Calculated properties

Q: What does GLLB-SC give for ordered Ge0.4Si0.6 (space group Cm)?
A: The electron effective mass is 0.24 m0.

Task: estimate the WC result for Sr3HfZrO7 (space group I4mm) (on the lattice of Sr3HfTiO7).
Answer: reciprocal of the direction-averaged inverse hole effective mass 1.299 m0

Task: estimate the hybrid DFT (HSE06) result for MgPb3Se2Te2 (space group P3m1).
Answer: calculated band gap Eg 1.14 eV

Q: What does DFT (PBE) give for BeGa2O4 (space group P21/m) (+3.6% biaxial strain in the (001) plane) (remark: without LO-TO splitting)?
A: The highest-frequency Γ mode without LO–TO splitting is 797 1/cm.